Computed values

compound  space group  theory  remark  total magnetic moment per atom [μB per atom]
hcp zinc  -  r2SCAN  -  0.00
RbCoO2  I-42d, no. 122  r2SCAN  -  0.00
HfTaSe4  C2/m, no. 12  r2SCAN+rVV10  -  0.00
NdThP3Se  P2/m  r2SCAN  4f moments left out  0.00
Ni4SiP  P4/mmm, no. 123  r2SCAN  the magnetic order is undecided  0.04
NaRuAs  P4/nmm, no. 129  r2SCAN+rVV10  -  0.00
LiMoO3Cl  P21/m, no. 11  r2SCAN+D4  -  0.00
RbOH (rubidium hydroxide)  Pnma, no. 62  r2SCAN  -  0.00